post-spinel NaMn2O4
functional: r²SCAN
largest atomic magnetic moment: 3.16 Bohr magnetons
magnetization: 0.00 T
lowest energy among non-FM spin configurations, referenced to FM: -20 meV per magnetic atom

cubic strontium titanate
functional: r²SCAN
net magnetic moment μ: 0.00 Bohr magnetons per atom

aluminum sulfide (space group R-3c, no. 167)
functional: r²SCAN
crystal density: 2.89 g/cc
cohesive energy (E_coh): 4.42 eV/atom
experiment: density = 2.36 g/cm³ (γ); Al2S3 (P61): cohesive energy = 4.59 eV per atom (heats of formation)

Mg6Ni (space group P-1, no. 2)
functional: r²SCAN
crystal density: 2.47 g/cc
formation energy ΔE_cp relative to the most competing phases: 31 meV per atom
cohesive energy (E_coh): 2.15 eV/atom
Fermi-level density of states: 0.31 per eV per atom

Fe8Co(211) surface (space group I4/mmm, no. 139)
functional: r²SCAN
γ_surf: 2.71 J/m2

CuNbTe2 (space group P2_1/m, no. 11), j: 0.24, double counting: fixed, bands: pbesol, kelvin: 600
functional: PBEsol+DMFT at 600 K with J = 0.24 eV and a fixed double counting, paramagnetic
energy gap from paramagnetic DMFT: 0.0 eV
mass renormalisation factor within DMFT: 1.07
DMFT Sommerfeld coefficient C_el/T per formula unit: 3.7 mJ/(mol K²)
maximum persistent local moment μ_loc (one Cartesian component, paramagnetic DMFT): 0.06 Bohr magnetons
highest DMFT-calculated instantaneous local moment along the quantization axis: 1.648 Bohr magnetons

Ba3VO5 (space group I4/mcm, no. 140)
functional: r2SCAN+U
E_form: -2.94 eV/atom

Ag2GaAlS4 (space group I-4, no. 82)
functional: r²SCAN
mean atomic volume: 21.4 A^3/atom

Pr3Rh2Sn2 (space group Pbcm, no. 57)
functional: r²SCAN
E_form: -0.86 eV/atom

beryllium molybdate (space group I-4, no. 82)
functional: r²SCAN
net magnetic moment μ: 0.00 Bohr magnetons per atom

ThNi2(001) surface (space group Cmmm, no. 65), no spin
functional: r²SCAN
γ_surf: 1.64 J/m2

Zr2MnFe3(21-31) surface (space group R-3m, no. 166)
functional: r²SCAN
vacuum work function: 3.56 eV

Co3In2O8 (space group C2/m, no. 12)
functional: r2SCAN+DMFT at 600 K with a fixed double counting, paramagnetic
energy gap from paramagnetic DMFT: 0.0 eV
mass renormalisation factor within DMFT: 1.42
DMFT Sommerfeld coefficient C_el/T per formula unit: 39.6 mJ/(mol K²)
instantaneous on-site magnetic moment m_inst (DMFT): 1.225 Bohr magnetons
long-lived local magnetic moment (DMFT): 0.33 Bohr magnetons

Fe3Co4Ge2 (space group P-3m1, no. 164)
functional: r²SCAN
E_form: -0.16 eV/atom

Fe2Al3Si (space group Fd-3m, no. 227)
functional: r²SCAN
net magnetic moment μ: 0.00 Bohr magnetons per atom

Y4Au2O (space group I4/mmm, no. 139)
functional: r²SCAN
mean atomic volume: 22.8 A^3/atom